Mo3Si4 in I4/mmm, neutral Si-on-Mo antisite defect (14-fold site), 35-atom cell by r2SCAN => mean outward shift of the defect site's first shell of neighbours 0.012 Å, largest shift of a host atom 0.046 Å
InScY2N4 in Pmm2, neutral Y vacancy (site 2 of 2), 32-atom cell by r2SCAN => mean outward shift of the defect site's first shell of neighbours 0.141 Å, largest shift of a host atom 0.170 Å
Al4P3As in Amm2, neutral P vacancy (site 3 of 4), 32-atom cell by r2SCAN => mean outward shift of the defect site's first shell of neighbours -0.174 Å, largest shift of a host atom 0.214 Å
Zn2Au2Ti in Cmcm, neutral Zn vacancy (14-fold site), 30-atom cell by r2SCAN => mean outward shift of the defect site's first shell of neighbours -0.077 Å, largest shift of a host atom 0.470 Å
AlNaSi in P4/nmm, neutral Al-on-Na antisite defect, 24-atom cell by r2SCAN => mean outward shift of the defect site's first shell of neighbours -0.041 Å, largest shift of a host atom 0.100 Å
Y2PtAl in P4/mmm, neutral Y-on-Al antisite, 32-atom cell by r2SCAN => mean outward shift of the defect site's first shell of neighbours 0.015 Å, largest shift of a host atom 0.165 Å
InCuTe2 in R3m, neutral Te vacancy (next to 3 Cu and 1 In), 28-atom cell by r2SCAN => mean outward shift of the defect site's first shell of neighbours 0.205 Å, largest shift of a host atom 1.008 Å
Ca2TiPd3Sb4 in P-4m2, neutral Ca-on-Sb antisite (site 3 of 3), 30-atom cell by r2SCAN => mean outward shift of the defect site's first shell of neighbours 0.232 Å, largest shift of a host atom 0.422 Å